DFT results

Formula & Symmetry & System & Method & Remark & Result \\
\hline
amorphous In-Ga-Zn oxide (In:Ga:Zn = 5:1:3) & - & O atom (bonded to 2 In, 1 Ga and 1 Zn; 3.11 Å from the defect) at an O vacancy with one H 3.0 Å away (charge -1; as H on metal; the missing O was bonded to 1 Ga and 2 Zn; the metals nearest to the vacant site are Ga at 1.6 Å, Zn at 1.7 Å, Zn at 2.0 Å, Zn at 3.0 Å and Zn at 3.2 Å) & HSE06 on r2SCAN geometries & such values missed their lab check; a learned potential made the glass; it may ionize in a larger cell; metals trap two of the electrons, and in HSE06 such forms are almost never as stable as charge +1 & ¹⁷O quadrupolar coupling constant C_Q -1.70 MHz \\
Ni atom dissolved interstitially in amorphous Zn2SiO4 & - & average of the lowest-energy sites of the cells & PBEsol on r2SCAN geometries & not checked against measurements; a learned potential made the glass; charge or spin leaves the guest in some cells & (0/+) donor level above the valence band 1.71 eV \\
antiferrodistortive strontium titanium trioxide & - & Ru_{Ti} defect, charge -1, spin 1/2, about C4h symmetry, nucleus: Ti with 6 O at 1.90 to 1.99 Å, 3.88 Å from the atom with the most spin, mean of 4 alike & HSE06 hybrid DFT & not checked against measurements; some of the distortion may be the host's own; the sign means little, as η is near 1 & ⁴⁷Ti quadrupolar coupling constant 5.56 MHz; quadrupolar asymmetry parameter η_Q 0.91 \\
decomposition of surface-bound CH3CHCHC to surface-bound CH2CHCHC and hydrogen adatom on Ir(100) & - & - & rev-vdW-DF2 & not checked against measurements & surface reaction energy ΔE, each adsorbate in its own cell -0.27 eV \\
monoclinic HfO2 & P21/c & Sn on Hf's site next to W on Hf's site, charge -2, spin 1, about C1 symmetry, nucleus: Sn with 4 O at 2.16 to 2.47 Å, part of the defect, 3.25 Å from the atom with the most spin & PBEsol on HSE06 geometries & the isotropic part lacks core polarization & isotropic component of the tin-119 hyperfine tensor -44.2 MHz; anisotropic ¹¹⁹Sn hyperfine coupling constant b (A∥ = a + 2b) -4.74 MHz \\
transition state of the gas-phase protolysis Ru(Me-amd)2(CO)2 + HI → Ru(Me-amd)I(CO)2 + HMe-amd & - & singlet path, step 2 of 2; HMe-amd: N,N'-dimethylacetamidine, Me-amd: N,N'-dimethylacetamidinate & ωB97X-D3(BJ) & - & separation of the hydrogen and nitrogen atoms between which the reaction forms a bond 1.05 Å; Mayer bond order of the new H–N bond made by the reaction 0.78 \\
a-Ga-Zn-O (cation ratio Ga:Zn = 1:1) & - & Zn atom (bonded to 4 O; 3.69 Å from the defect) at an O vacancy (charge 0; the missing O was bonded to 3 Ga; nearest metals Ga at 1.5 Å, Ga at 1.9 Å, Ga at 2.1 Å, Zn at 3.2 Å and Zn at 3.6 Å) & r2SCAN meta-GGA & not checked against measurements; a learned potential made the glass; includes a lasting rearrangement of the glass; with the core hole its sign may differ & initial-state Zn 1s core-level binding energy shift relative to the Zn average in the defect-free film 0.07 eV; Zn 1s binding energy shift in the initial-state approximation, relative to the same atom without the defect -0.09 eV \\
InGaZnO4 in the amorphous phase & - & O atom (bonded to 1 In, 2 Ga and 1 Zn; 2.47 Å from the defect) at an O vacancy with one H 2.6 Å away (charge -1; as H on metal; the missing O was bonded to 1 In, 1 Ga and 1 Zn; the metals nearest to the vacant site are In at 1.5 Å, Ga at 1.6 Å, Ga at 2.6 Å, Ga at 3.5 Å and Ga at 3.6 Å) & r2SCAN meta-GGA & such values missed their lab check; a learned potential made the glass; the structure isn't a minimum in HSE06; metals trap two of the electrons, and in HSE06 such forms are almost never as stable as charge +1 & ¹⁷O quadrupolar coupling constant C_Q 1.81 MHz; η_Q 0.85 \\
cubic aluminum monophosphide & - & H_{P} defect, net charge +2, off-centre H in the optimised geometry & HSE06 (partly with r2SCAN force constants) + T-matrix & not checked against measurements; the defect's scattering is probably a little low; a charged defect's resonance can depend on the cell's size & lowest resonant phonon-scattering frequency, sharp or broad, from the scattering phase shifts 6.8 THz \\
H3O⁺-mediated hydrolysis of the Ge-H bond of the GeH(SiH3)2-H cluster (model for SiGe) in water & - & direct reaction in 1 M etchant without forming an adduct, 3 extra explicit solvent waters & B3LYP-D4/C-PCM & this method missed its lab check; ωB97M-V's barriers for Ge and SiGe are far above those from measured etch rates & free energy rise between the two structures that determine the ωB97M-V barrier (25 °C) 145.8 kJ/mol \\
pristine (0001) facet of α-phase Al2O3 & - & surface Al atom (bonded to 3 O, and to N of the adsorbate; 0.4 Å above the adsorbate-free surface's top heavy atom) beside intact adsorbed SiH2(NMe2)2, at a coverage of 0.73/nm² & PBEsol ΔSCF on r2SCAN+rVV10 geometries & its lab check passed, but had no case like this; partly dissociated, with a bond stretched by over 18%; its calibration, in a metal, may not carry over; a bond of the surface opens & Al 2p3/2 core ionization energy (relative to the vacuum level of the surface with no adsorbate, calibrated using one experimental peak) 78.26 eV \\
AuSn & P6_3/mmc & NiAs-type phase, under pure shear stress on (0001) along [2-1-10] & r2SCAN meta-GGA & - & deformation energy (1.4% strain in shear) 0.4 meV per atom; deformation energy (3.5% strain in shear) 2.4 meV per atom; deformation energy (7% strain in shear) 9.2 meV per atom; deformation energy (10.5% strain in shear) 20.1 meV per atom; deformation energy (14% strain in shear) 34.8 meV per atom \\